- KCa2O6I (space group R3, #146), neutral antisite calcium on the iodine sublattice, supercell of 40 atoms: r2SCAN mean outward relaxation of the nearest neighbours around the defect 0.201 Å, maximum host-atom displacement 0.623 Å
- Au3Ag2In (space group Pmmn), (100) surface, 9.6 Å film: WC density of electronic states g(E) within roughly 0.2 eV on either side of the Fermi level 0.319 states/eV per atom
- SrMn2F6 (space group C2/m): r2SCAN+rVV10 (remark: not the ground state) maximum local spin moment 4.382 μB
- Fe2CuAl3 (space group P4/mmm, #123): BEEF-vdW total magnetic moment per atom 0.00 μB/atom